| compound | symmetry | case | method | remark | E_surf [J/m2] |
|---|---|---|---|---|---|
| hexagonal MoTeSe | P63mc | (10-13) facet | r2SCAN+rVV10 | may be polar | 0.98 |
| monoclinic AsTeSe4 | C2/m | (0 0 1) facet | r2SCAN+D4 | - | 0.20 |
| orthorhombic ZnPrRbS3 | Pnma | (0 0 1) facet | r2SCAN+rVV10 | - | 0.46 |
| MgHf2ZrN4 | I4/mmm | (001) surface | DFT-r2SCAN | - | 1.53 |